First-principles data

| Crystal | Space group | Method | Remark | Result |
|---|---|---|---|---|
| P6/mmm SrPd5 (10-10)/P-4m2 AlInAs2 (100) [zincblende (110)] | - | r2SCAN+rVV10 | this method failed a lab check: work of separation | work of separation per unit area 2.76 J/m^2 |
| Fd-3m LaRu2 (110)/Pnma Bi2S3 (100) | - | r2SCAN+rVV10 | - | minimum distance across the interface d_min 2.28 Å; interfacial dipole energy -0.873 eV |
| PbSb2O6-type SrSb2O6 | - | r2SCAN | - | bulk modulus K 102 GPa |
| Pt2Ge on top of BP (001) | - | r2SCAN | - | interfacial energy per unit area (γ_int) 0.288 J/m^2 |
| film of Sb3Al on ZrO2 | - | r2SCAN | a learned potential made the glass; this method failed a lab check: effective work function on HfO₂ | metal gate effective work function 4.03 eV |
| P6_3/mmc Ru (0001)/R3m InSe (0001) | - | r2SCAN+rVV10 | - | minimum distance across the interface d_min 2.49 Å; interfacial dipole energy 0.604 eV |
| Fm-3m BaTe (100)/Pm-3m Ca3SnO (100) | - | r2SCAN+rVV10 | - | work of separation per unit area 0.648 J/m^2; minimum distance across the interface d_min 2.69 Å; interfacial dipole energy 0.517 eV |
| junction between NaTaO3 and AgNb0.5Ta0.5O3 on a (001) SrTiO3 substrate | - | a dielectric-dependent hybrid+SOC | - | VBO (NaTaO3 relative to AgNb0.5Ta0.5O3) -1.11 eV; calculated E_g(NaTaO3) 4.45 eV; calculated E_g(AgNb0.5Ta0.5O3) 2.64 eV |
| I4/mmm SnF4 (001) deposited on P31c Ge3N4 (10-10) | - | r2SCAN+rVV10 with HSE06 band edges | - | VBO (SnF4 relative to Ge3N4) -3.35 eV; CBO (SnF4 relative to Ge3N4) -1.63 eV |
| Cmc2_1 MoP2 (111)/Pnma Sb2S3 (100) | - | r2SCAN+rVV10 | - | minimum distance across the interface d_min 2.48 Å; interfacial dipole energy 0.323 eV |
| Pm-3m CoAl (110)/Fm-3m ThN (111), coincidence cell 3 | - | r2SCAN+rVV10 | - | work of separation per unit area 3.48 J/m^2; minimum distance across the interface d_min 2.67 Å; interfacial contact potential 1.26 eV |
| Ia-3 Gd2O3 (110) deposited on I-42d CuAlSe2 (110) | - | r2SCAN+rVV10 with HSE06 band edges | 4f levels left out | VBO (Gd2O3 relative to CuAlSe2) -2.80 eV; CBO (Gd2O3 relative to CuAlSe2) 0.285 eV |
| R-3m RbLaO2 (10-14)/F-43m ZnSe (110) | - | r2SCAN+rVV10 | - | work of separation per unit area 0.512 J/m^2; minimum distance across the interface d_min 1.88 Å; interfacial dipole energy -1.73 eV |
| Pb2O3 | P2_1/c, no. 14 | r2SCAN | - | bulk modulus K 78 GPa |
| Pd (111)–LaAlO3 (11−20) interface | - | r2SCAN+rVV10 | - | metal–substrate distance 1.90 Å |
| Cmcm V2B3 (010)/P4/nmm LaCuOSe (100) | - | r2SCAN+rVV10 | - | minimum distance across the interface d_min 2.13 Å; interfacial dipole energy 1.60 eV |
| Pnma SrGd2O4(001) on Fm-3m KCl(100) | - | r2SCAN+rVV10 | - | work of separation per unit area 0.502 J/m^2; minimum distance across the interface d_min 2.75 Å; interfacial dipole energy 0.986 eV |
| P-3m1 Cs2PtC2(10-10) on P63mc ZnO(11-20) | - | r2SCAN+rVV10 | - | work of separation per unit area 0.466 J/m^2; minimum distance across the interface d_min 3.08 Å; interfacial dipole energy -2.50 eV |
| P4/mbm Nb3B2(110) on Fm-3m Pt(111) | - | r2SCAN+rVV10 | - | work of separation per unit area 5.50 J/m^2; minimum distance across the interface d_min 2.48 Å; interfacial contact potential -1.03 eV |
| Fm-3m Al (100)/Pmmm KAuO2 (010) | - | r2SCAN+rVV10 | - | minimum distance across the interface d_min 3.54 Å; interfacial dipole energy 1.39 eV |
| F-43m TaRuSb (100)/F-43m InP (100), coincidence cell 2 | - | r2SCAN+rVV10 | - | work of separation per unit area 2.27 J/m^2; minimum distance across the interface d_min 2.34 Å; interfacial dipole energy -0.286 eV |
| Fm-3m SrS(100) on Amm2 BaTiO3(010) | - | r2SCAN+rVV10 with HSE06 band edges | - | VBO (SrS relative to BaTiO3) 1.24 eV; CBO (SrS relative to BaTiO3) 1.14 eV |
| R-3m RbHoS2 (11-20)/Fd-3m Si (111), coincidence cell 2 | - | r2SCAN+rVV10 | - | minimum distance across the interface d_min 2.25 Å |
| Cmc2_1 Ge2ON2 (110)/Pna2_1 MgSiN2 (010) | - | r2SCAN+rVV10 | - | work of separation per unit area 4.00 J/m^2; minimum distance across the interface d_min 1.79 Å; interfacial dipole energy -0.0306 eV |
| Pm-3m FeNi3 (111)/Fm-3m Ni (111) | - | r2SCAN+rVV10 | - | work of separation per unit area 5.04 J/m^2; minimum distance across the interface d_min 2.46 Å; interfacial contact potential 0.218 eV |
| P6_3/mmc MoS2 (0001) deposited on P-4m2 AlInP2 (112) [zincblende (110)] | - | r2SCAN+rVV10 with HSE06 band edges | - | VBO (MoS2 relative to AlInP2) 0.0675 eV; CBO (MoS2 relative to AlInP2) -0.673 eV |
| Sc2Si2O7/4H-SiC gate stack | - | dielectric-dependent PBE0 | a learned potential made the glass | calculated band gap of the dielectric 7.46 eV |
| Pm-3m LaPd3 (111)/P6_3/mmc MoSe2 (0001) | - | r2SCAN+rVV10 | - | minimum distance across the interface d_min 2.76 Å; interfacial dipole energy -0.942 eV |
| I4/mmm HfH2 (101) on I4_1/amd HfSiO4 (100) | - | r2SCAN+rVV10 with HSE06 band edges | this method failed a lab check: a barrier's change between two metals on one substrate | electron injection barrier 2.03 eV; hole injection barrier 5.26 eV |
| Pm-3m LaZn (110)/Im-3 IrSb3 (110) | - | r2SCAN+rVV10 | - | minimum distance across the interface d_min 2.54 Å |
| junction between Zn0.875Mg0.125O and ZnO on a (10−10) GaN substrate | - | HSE06+SOC | this method failed a lab check: barrier for holes | VBO (Zn0.875Mg0.125O relative to ZnO) -0.101 eV |
| C2/m AlNbO4(001) on P42/nmc ZrO2(101) | - | r2SCAN+rVV10 with HSE06 band edges | - | VBO (AlNbO4 relative to ZrO2) 0.197 eV; CBO (AlNbO4 relative to ZrO2) -0.380 eV |